Calculated properties

crystal, case, theory, remark, "backward activation energy Ea,b [eV]"
"Si(100)-(2×1), with one Cl on each dimer atom", "etch step (*O)(*Si)(*SiCl)SiCl + Cl2(g) → (*O)(*Si)SiCl2 + *SiCl2 (Cl2 breaking the Si-Si dimer bond; O inserted in one of its back bonds), 1.18 nm² cell", rev-vdW-DF2//r2SCAN+rVV10, r2SCAN+rVV10 missed its lab check on barriers; a lower path may exist; the molecule's second half may instead land elsewhere or escape, 2.45